First-principles data

According to HSE06, Pt₅Cd (space group C2/m, No. 12) has a density of states within about 0.2 eV of the Fermi level of 0.702 states/eV per atom.
At the HSE06 level, Y₃PtNi₂ (space group P4/mmm, No. 123) shows a density of states within about 0.2 eV of the Fermi level of 0.512 states/eV per atom.
According to HSE06, epsilon-NiIn (space group P6/mmm) has a density of states within about 0.2 eV of the Fermi level of 0.352 states/eV per atom.
At the r2SCAN+D3(BJ) level, Lu₂PbBr₂ (space group R3̄m, No. 166) (lattice fixed to that of Lu₂PbCl₂) shows a density of states within about 0.2 eV of the Fermi level of 0.129 states/eV per atom.